DFT results

## Ta2GaC MAX phase, Al_Ta defect, 1-in-16 replacement
MACE-MPA-0 (machine-learned potential) results
substitution energy E_sub: 1.87 eV

## Al3PAsSb (P3m1), Se_As defect (site 1 of 2), 1-in-8 replacement
TM results
remark: doubtful: it includes the strain energy of another functional's geometry
substitution energy E_sub: 0.27 eV

## ScHfIr2 (P4/mmm), Fe_Ir defect, 1-in-16 replacement
DFT (r2SCAN) results
substitution energy E_sub: 1.86 eV

## CmO2 (Fm-3m), Y_Cm defect, 1-in-8 replacement
DFT (r2SCAN) results
substitution energy E_sub: -0.24 eV

## SrSi2-type barium silicide, Te_Si defect, 1-in-16 replacement
PET-OMat-S (machine-learned potential) results
substitution energy E_sub: -0.26 eV

## Zr2MnIr2NiAl2 (P-4m2), Mo substituting for Zr, 1 in 8
DFT-PBEsol results
substitution energy E_sub: 1.37 eV

## Ca6Pd5 (C2/m), Cu substituting for Pd (site 1 of 3), 1 in 15
DFT (LDA) results
remark: doubtful: it includes the strain energy of another functional's geometry
substitution energy E_sub: 1.48 eV

## stannous selenide (SnSe) (I4/m), Bi_Sn defect, 1-in-12 replacement
DFT (r2SCAN) results
substitution energy E_sub: 1.04 eV

## dilithium cuprate (Li2CuO2) (C2/m), S_O defect, 1-in-12 replacement
optPBE-vdW results
remark: doubtful: it includes the strain energy of another functional's geometry
substitution energy E_sub: 2.55 eV

## Cs2LiBi (Cmcm), Te substituting for Bi, 1 in 8
DFT (r2SCAN) results
substitution energy E_sub: -0.85 eV

## tetragonal VIr, W_V defect, 1-in-16 replacement
hybrid DFT (HSE06) results
substitution energy E_sub: 0.49 eV

## MoCoGa (F-43m), Ir_Co defect, 1-in-8 replacement
DFT-PBEsol results
substitution energy E_sub: 0.08 eV